Calculations on the transfer of one hydrogen atom from HCHO* to the surface, leaving HCO*, on Ir(111) initially covered with 1.9 EtCp groups/nm² (slab cell with a surface area of 1.61 nm²) with harmonic transition-state theory on r²SCAN+rVV10//rev-vdW-DF2 (remark: the same calculation in rev-vdW-DF2 missed its lab check on clean surfaces' barriers; any barrier to entering the layer is left out; the saddle is mainly another motion than the bond's breaking) yield a log10 of the reactive uptake coefficient at 300 °C, excluding site blocking by the layer of 0.0.
With harmonic transition-state theory on rev-vdW-DF2, we obtain for the surface reaction H₂O_ads → OH_ads + H_ads on Ru(0001) with 2.0 × 10¹⁴ cm⁻² of preadsorbed CH₂CHCHCH₂ (slab cell with a surface area of 1.02 nm²) (remark: this method missed its lab check on clean surfaces' barriers; any barrier to entering the layer is left out) a log10 of the reactive uptake coefficient at 300 °C, excluding site blocking by the layer of -3.1.
Calculations on the reaction HCOOH* → CHOH* + O* on Mo(321) precovered with 3.0 (CH3)3CN per nm² (1.67 nm² cell) with harmonic transition-state theory on RPBE//rev-vdW-DF2 (remark: the layer has a lower arrangement that the search missed; counts from the reactant's rearranged layer; the search may have missed a lower arrangement of the layer; any barrier to entering the layer is left out) yield a log10 of the reactive uptake coefficient at 300 °C, excluding site blocking by the layer of -11.1.
Calculations on the surface reaction HCOOH_ads → HCOO_ads + H_ads on Rh(111) with 3.0 × 10¹⁴ cm⁻² of preadsorbed PF₃ (slab cell with a surface area of 1.01 nm²) with harmonic transition-state theory on optB88-vdW//rev-vdW-DF2 (remark: the same calculation in rev-vdW-DF2 missed its lab check on clean surfaces' barriers; any barrier to entering the layer is left out) yield a log10 of the reactive uptake coefficient at 300 °C, excluding site blocking by the layer of 0.0.